{"compound": "indium gallium oxide (amorphous, 1 In per 2 Ga)", "system": "Ga atom (bonded to 5 O; 2.74 Å from the defect) at interstitial H (charge -1; as a hydroxyl; nearest metals Ga at 2.4 Å, Ga at 2.5 Å, Ga at 2.7 Å, Ga at 2.8 Å and In at 3.2 Å)", "method": "HSE06 on r2SCAN geometries", "remark": "such values missed their lab check; a learned potential made the glass; it may ionize in a larger cell; metals trap two of the electrons, and in HSE06 such forms are almost never as stable as charge +1", "⁷¹Ga quadrupole coupling constant (C_Q) [MHz]": 21.5}
{"compound": "Sn substituting for Co at the coincidence interface of Si-terminated CoSi2(111) with two sheets of graphene", "system": "one solute atom per 1.10 nm², matched at 3:7 surface cells, rotated by 10.9°, graphene strained by 0.1% and 0.1%", "method": "rev-vdW-DF2", "remark": "the same calculation in r2SCAN missed its lab check; an idealized interface, with no sites tried inside the graphene", "Rice-Wang strengthening energy per solute atom (positive = strengthening, negative = embrittling), solute remaining on the CoSi2 surface [eV]": -0.37}
{"compound": "gaseous AgCl", "system": "name: silver monochloride", "method": "r2SCAN-D4//ωB97X-D3(BJ)", "AEA [eV]": 1.66}
{"compound": "diamond (space group Fd-3m) doped with 3.12 at.% substitutional silicon on carbon sites (5.5×10²¹ atoms/cm³)", "system": "neutral dopants in a periodic supercell, undoped r2SCAN lattice parameters, without SOC", "method": "TASK on r2SCAN geometries", "remark": "not checked against measurements", "ΔE_V on doping (host-core aligned) [eV]": 0.222, "Bloch spectral weight of the VB edge [%]": 92, "silicon character of the valence band edge [%]": 5.4, "shift of the conduction band minimum on doping, referenced to the host atomic cores [eV]": -0.044, "spectral weight retained by the conduction band edge [%]": 95, "Si character of the CBM [%]": 7.8}